First-principles data

At the LC-ωPBE-D3(BJ)/SMD//B3LYP-D4 level, the cleavage of the Zr–O bond by H2O2 (O–O bond retained) in water for the Zr(OH)3-OZr(OH)3 cluster model of ZrO2 (extra explicit waters: 3, etchant: 1 M, path: new group binds to the metal first) (remark: this method missed its lab check; the change with temperature is unreliable; the metal has fewer neighbors than in many solids, so may react far more easily than its film; the metal may hold too few waters; ωB97M-V's barriers on metals are below measured ones; forms with a further bridge, which can be much lower, were left out) shows a per-bond log10 TST rate (rate in s⁻¹) for 1 M etchant at T = 80 °C of 3.7.
According to LC-ωPBE-D3(BJ)/SMD//B3LYP-D4, the Si-N bond-breaking reaction in wet etching of silicon nitride by aqueous HF plus H3O⁺ (cluster model Si(NH2)2F-NH2) (associative reaction path, 1 M etchant as a preformed complex, 3 added explicit waters) (remark: this method missed its lab check; the change with temperature is unreliable; a lower path may exist; ωB97M-V's Si-N barriers are far below those from measured etch rates) has a log10(k_Eyring/s⁻¹) per bond at 80 °C with 1 mol/L pre-associated etchant of 4.1.
At the ωB97M-V/C-PCM//B3LYP-D4 level, the splitting of the silicon–hydrogen bond of Si(GeH3)2(OH)–H (a cluster mimicking SiGe) by HF dissolved in water (microsolvated by 3 extra waters, 1 mol/L etchant, associative route) (remark: this method missed its lab check; the change with temperature is unreliable) shows a per-bond log10 TST rate (rate in s⁻¹) for 1 M etchant at T = 80 °C of 0.4.
At the LC-ωPBE-D3(BJ)/SMD//B3LYP-D4 level, the aqueous cleavage of the Al-O bond of Al(OH)2(H2O)-OSi(OH)3 (a cluster model of a silicate of Al) by HF2⁻ (3 further explicit waters, etchant at 1 mol/L, a path on which the metal first binds the new group) (remark: this method missed its lab check; the change with temperature is unreliable; the metal has fewer neighbors than in many solids, so may react far more easily than its film; the metal may hold too few waters; ωB97M-V's barriers on metals are below measured ones; forms with a further bridge, which can be much lower, were left out) shows a per-bond log10 TST rate (rate in s⁻¹) for 1 M etchant at T = 80 °C of 4.6.
According to ωB97M-V/C-PCM//B3LYP-D4, H2O2-induced Si–C bond oxidation in aqueous medium for a cluster mimicking low-k SiOC:H (SiF3-CH3) (extra explicit H2O: 3, etchant: 1 mol/L, reaction type: multistep oxidation) (remark: this method missed its lab check; the change with temperature is unreliable; probably too high, as this functional overestimates saddles with a long O-O bond) has a per-bond log10 TST rate (rate in s⁻¹) for 1 M etchant at T = 80 °C of -9.6.
At the r²SCAN-D4/SMD//B3LYP-D4 level, the aqueous cleavage of the Si-O bond of SiF3-OSi(OH)2F (a cluster model of SiO2) by HF with H3O⁺ (3 further explicit waters, etchant at 1 mol/L, its parts already together, associative path) (remark: this method missed its lab check; the change with temperature is unreliable) shows a log10(k_Eyring/s⁻¹) per bond at 80 °C with 1 mol/L pre-associated etchant of 4.7.
According to LC-ωPBE-D3(BJ)/SMD//B3LYP-D4, the aqueous oxidation of the Si-H bond of Si-H at a corner of a ten-atom cage cut from silicon and capped with H, as on a (111) face (a cluster model of silicon) by H2O2 (extra explicit H2O: 3, etchant: 1 mol/L, reaction type: multistep oxidation) (remark: this method missed its lab check; the change with temperature is unreliable) has a per-bond log10 TST rate (rate in s⁻¹) for 1 M etchant at T = 80 °C of -13.5.
According to r²SCAN-D4/SMD//B3LYP-D4, Si–O bond breaking mediated by two HF in the SiO2 model compound Si(OH)3-OSi(OH)3 in water (associative reaction path, 1 M etchant as a preformed complex, 3 added explicit waters) (remark: this method missed its lab check; the change with temperature is unreliable) has a log10(k_Eyring/s⁻¹) per bond at 80 °C with 1 mol/L pre-associated etchant of 4.7.
At the DLPNO-CCSD(T)/CBS//B3LYP-D4 plus ωB97M-V/SMD solvation level, the reaction in water of the OH⁻ anion with the silicon nitride model compound Si(NHSiH3)3-NH2 to break the Si–N bond (microsolvated by 3 extra waters, 1 mol/L etchant, associative route) (remark: this method missed its lab check; the change with temperature is unreliable; ωB97M-V's Si-N barriers are far below those from measured etch rates) shows a per-bond log10 TST rate (rate in s⁻¹) for 1 M etchant at T = 80 °C of 2.4.
According to LC-ωPBE-D3(BJ)/SMD//B3LYP-D4, Si–Si oxidation in SiH2(OH)–SiH3 (Si cluster model) by CH3COOOH(aq) (extra explicit H2O: 3, etchant: 1 mol/L, reaction type: multistep oxidation) (remark: this method missed its lab check; the change with temperature is unreliable) has a per-bond log10 TST rate (rate in s⁻¹) for 1 M etchant at T = 80 °C of -3.8.
According to LC-ωPBE-D3(BJ)/SMD//B3LYP-D4, the aqueous oxidation of the Ga-P bond of Ga(OH)2(H2O)-PH2 (a cluster model of GaP) by H2O2 with H3O⁺ (3 further explicit waters, etchant at 1 mol/L, its parts already together, multistep oxidation) (remark: this method missed its lab check; the change with temperature is unreliable; the metal has fewer neighbors than in many solids, so may react far more easily than its film; the metal may hold too few waters; ωB97M-V's barriers on metals are below measured ones) has a log10(k_Eyring/s⁻¹) per bond at 80 °C with 1 mol/L pre-associated etchant of -6.1.
According to ωB97M-V/C-PCM//B3LYP-D4, In-N bond oxidation in an aqueous medium with H2O2 as the oxidizing agent (InN represented by an InCl2(H2O)-NH2 cluster) (extra explicit H2O: 3, etchant: 1 mol/L, reaction type: multistep oxidation) (remark: this method missed its lab check; the change with temperature is unreliable; probably too high, as this functional overestimates saddles with a long O-O bond; the metal has fewer neighbors than in many solids, so may react far more easily than its film; the metal may hold too few waters; ωB97M-V's barriers on metals are below measured ones) has a per-bond log10 TST rate (rate in s⁻¹) for 1 M etchant at T = 80 °C of -8.0.